Formula	Space group	System	Theory	Remark	Result
η-MgZn2	-	(10-10) surface plane, Mg2Zn-terminated, with 2 Zn beneath	DFT-r2SCAN	-	WF 3.99 eV
CsTbZnSe3	Cmcm	Cs-on-Tb antisite defect	r2SCAN+rVV10 with HSE06 band edges	further charges may be stable	number of unpaired electrons outside 4f shells in charge state 0 0.00; number of unpaired electrons outside 4f shells in charge state -1 1; number of unpaired electrons outside 4f shells in charge state -2 0.00
Mn3Fe4V6O24	P-1	(001) surface plane, terminated by half a plane of O, with Fe beneath	r2SCAN+U	-	filled surface-state position with respect to the VB maximum 0.22 eV; directionally averaged tensile surface stress 0.2 N/m
perovskite scandium chromite	-	(100) surface plane, terminated by 2 O, with ScO beneath	r2SCAN+U	-	μ_loc (topmost Cr atoms) 2.27 Bohr magnetons
K2Ta3Cl9	C2/m	neutral K vacancy defect, K-rich	r2SCAN+rVV10	-	E_f 3.34 eV
strontium thiogallate	Fddd	(001) surface plane, terminated by half a plane of Sr, with S beneath, from the bulk band edges	DFT-HSE06	-	conduction band minimum below the vacuum level 1.02 eV
SrCa(CO3)2	Pmc21	F on O's site, site 2b at 0.5 0.15 0.88	r2SCAN with HSE06 band edges	-	(+/0) thermodynamic transition level above the valence band edge 3.60 eV; (+/0) thermodynamic transition level below the conduction band edge 3.18 eV; (0/-) thermodynamic transition level above the valence band edge 3.91 eV; (0/-) thermodynamic transition level below the conduction band edge 2.87 eV
Zr6AuBi	Pm-3	(100) surface plane, terminated by half a plane of Zr, with Zr2Au beneath and, on the other side, terminated by half a plane of Zr, with Zr2Bi beneath	DFT-r2SCAN	-	γ_avg 1.68 J/m²; mean tensile surface stress τ (in-plane average) 1.6 N/m
beta-zinc diphosphide	-	substitutional Ge impurity at the P site, site 4e at 0.08 0.74 0.89	r2SCAN with HSE06 band edges	further charges may be stable	spectral width of the emission at T = 300 K (h⁺ capture, initial q = -1) 0.21 eV
Ca2Cu2Al3	C2/m	(20-1) surface plane, terminated by half a plane of Ca, with Al beneath	DFT-r2SCAN	-	γ_surf 0.97 J/m²
aragonite (calcium carbonate)	-	O vacancy defect, site 8d at 0.09 0.03 0.82	DFT-HSE06	-	(2+/+) thermodynamic transition level above the valence band edge 1.95 eV; (2+/+) thermodynamic transition level below the conduction band edge 4.26 eV; (+/0) thermodynamic transition level above the valence band edge 2.52 eV; (+/0) thermodynamic transition level below the conduction band edge 3.69 eV; (0/-) thermodynamic transition level above the valence band edge 4.94 eV; (0/-) thermodynamic transition level below the conduction band edge 1.28 eV
B-tantalum pentoxide	C2/c	Ta self-interstitial, in the growth that favours it most	r2SCAN with HSE06 band edges	further charges may be stable	defect formation energy at the valence band maximum (q = +5) -16.64 eV; defect formation energy at the valence band maximum (q = +4) -12.96 eV; defect formation energy at the valence band maximum (q = +3) -9.45 eV; defect formation energy at the valence band maximum (q = +2) -5.67 eV; defect formation energy at the valence band maximum (q = +1) -1.92 eV; defect formation energy at the valence band maximum (q = 0) 2.27 eV
Cu2Cd0.75Mn0.25SiSe4	Pmn2_1	disordered solid solution	DFT-r2SCAN	-	average magnitude of the local Mn spin moment (atomic spheres) 4.29 Bohr magnetons
Al6Ge5	R-3c	interstitial H, in the growth that favours it most	r2SCAN with HSE06 band edges	-	midgap formation energy 1.39 eV
osmium ditelluride	Pnnm	Os vacancy defect, in the growth that favours it most	r2SCAN with HSE06 band edges	further charges may be stable	midgap formation energy 1.07 eV
Nb7S12	C2/m	-	r2SCAN+rVV10	-	Nb–S nearest-neighbor distance 2.46 angstrom
RhSnS	P21/c	(010) surface, ending in SnS over Rh, from the bulk band edges	DFT-HSE06	-	ionization potential (IP) 5.09 eV
magnesium metaphosphate	C2/c	substitutional Li impurity at the Mg site, site 4c at 0.25 0.25 0	r2SCAN with HSE06 band edges	further charges may be stable	emission bandwidth at 300 K for electron capture by a center of charge 0 0.96 eV
Cu6TaNbSe8	F-43m	substitutional Mg impurity at the Cu site	r2SCAN with HSE06 band edges	further charges may be stable	(+/0) thermodynamic transition level above the valence band edge 1.42 eV; (+/0) thermodynamic transition level below the conduction band edge 0.88 eV
L12 MnPt3	-	(111) surface plane, MnPt3-terminated, with MnPt3 beneath	DFT-r2SCAN	-	WF 5.14 eV
wurtzite aluminum nitride	-	substitutional As impurity at the N site	r2SCAN with HSE06 band edges	-	emission bandwidth at 300 K for electron capture by a center of charge +1 0.54 eV
ZnRh2Se4	Fd-3m	substitutional Al impurity at the Zn site	r2SCAN with HSE06 band edges	-	(+/0) thermodynamic transition level above the valence band edge 1.11 eV; (+/0) thermodynamic transition level below the conduction band edge 0.22 eV
ilmenite-type zinc metatitanate	-	substitutional F impurity at the O site	r2SCAN with HSE06 band edges	further charges may be stable	(+/0) thermodynamic transition level above the valence band edge 3.88 eV; (+/0) thermodynamic transition level below the conduction band edge 0.89 eV
bixbyite indium oxide	Ia-3	C–Ti complex (C_O–Ti_In)	PBE0	C_O–Ti_In(+7) has rearranged away from the named sites; the host may rearrange around C_O–Ti_In(+7); C_O–Ti_In(+7) may not be converged; the host may rearrange around C_O–Ti_In(+5); C_O–Ti_In(+5) may not be converged	(7+/5+) thermodynamic transition level above the valence band edge 1.53 eV
Ba2BiSbO6	R-3	(11-20) surface, ending in half a plane of O over O	DFT-r2SCAN	-	γ_surf 0.72 J/m²
YBiIr2O7	Fd-3m	disordered solid solution	DFT-r2SCAN	-	average magnitude of the local Ir spin moment (atomic spheres) 0.07 Bohr magnetons
Sn0.25Ge0.75S	Pnma	disordered solid solution	r2SCAN+rVV10	-	heat of formation -0.34 eV/atom
β-Gd2B4O9	-	(010) surface plane, O-terminated, with Gd beneath, from the bulk band edges	DFT-r2SCAN	-	conduction band minimum below the vacuum level 1.61 eV
BaSr4Au2O8	I4/mmm	substitutional N impurity at the O site, in the growth that favours it most	r2SCAN with HSE06 band edges	-	defect formation energy at the valence band maximum (q = +1) 3.24 eV; defect formation energy at the valence band maximum (q = 0) 4.44 eV; defect formation energy at the valence band maximum (q = -1) 6.68 eV
MnF5	P2_1	(001) surface plane, terminated by half a plane of F, with F, Mn, half a plane of F and F beneath	r2SCAN+rVV10	The electron affinity lies outside the usual range, so it may be wrong	γ_surf 0.14 J/m²
LaSeCl	Pnma	(101) surface plane, Cl-terminated, with La beneath, from the bulk band edges	r2SCAN+rVV10	-	conduction band minimum below the vacuum level 4.08 eV
SrLaGa3O7	Cmm2	Ga vacancy defect, site 4e at 0 0.36 0.54	r2SCAN with HSE06 band edges	-	unpaired electron number in the q = -3 state 0.00